rev-vdW-DF2 run on InAl4P5 [Imm2] finished: direction-averaged hole mass m_h (harmonic mean) = 0.465 m0